Computed values

When interstitial He diffusion in rutile tin dioxide (P4₂/mnm, #136) (path: the lowest for long-range travel along one line, charge 0) is calculated with r²SCAN (remark: not checked against measurements), the Em(ΔV/V0 = -1.5%, hydrostatic strain) is 0.137 eV, the Em(ΔV/V0 = +1.5%, hydrostatic strain) is 0.113 eV, the activation energy for migration under -2% biaxial strain in the (001) plane is 0.163 eV, the activation energy for migration under +2% biaxial strain in the (001) plane is 0.095 eV, the migration energy at -1% strain under uniaxial stress along [100], most favorable orientation is 0.153 eV and the migration energy at +1% strain under uniaxial stress along [100], most favorable orientation is 0.146 eV.

We ran GGA-PBEsol on vacancy-mediated Mn diffusion on the W sublattice in W (tungsten) (path: the lowest for long-range travel) (remark: it may have changed its form; this method missed its lab check) and found that its Em(ΔV/V0 = -1.5%, hydrostatic strain) is 1.561 eV, its Em(ΔV/V0 = +1.5%, hydrostatic strain) is 1.581 eV, its lowest migration barrier over all orientations under -2% biaxial strain in the (110) plane is 1.420 eV and its lowest migration barrier over all orientations under +2% biaxial strain in the (110) plane is 1.472 eV.

We ran r²SCAN on vacancy-mediated C diffusion on the N sublattice in c-boron nitride (path: the lowest for long-range travel, charge 0) (remark: a rival form or path lies close; not checked against measurements) and found that its Em(ΔV/V0 = -1.5%, hydrostatic strain) is 7.463 eV, its Em(ΔV/V0 = +1.5%, hydrostatic strain) is 7.148 eV, its lowest migration barrier over all orientations under -2% biaxial strain in the (001) plane is 6.933 eV, its lowest migration barrier over all orientations under +2% biaxial strain in the (001) plane is 6.645 eV, its migration energy at -1% strain under uniaxial stress along [110], most favorable orientation is 7.142 eV and its migration energy at +1% strain under uniaxial stress along [110], most favorable orientation is 7.096 eV.

We ran r²SCAN on interstitial Cl diffusion in GaAs (gallium arsenide) (path: the lowest for long-range travel, charge -1) (remark: this method missed its lab check) and found that its Em(ΔV/V0 = -1.5%, hydrostatic strain) is 0.838 eV, its Em(ΔV/V0 = +1.5%, hydrostatic strain) is 0.797 eV, its lowest migration barrier over all orientations under -2% biaxial strain in the (001) plane is 0.805 eV, its lowest migration barrier over all orientations under +2% biaxial strain in the (001) plane is 0.760 eV, its migration energy at -1% strain under uniaxial stress along [110], most favorable orientation is 0.774 eV and its migration energy at +1% strain under uniaxial stress along [110], most favorable orientation is 0.750 eV.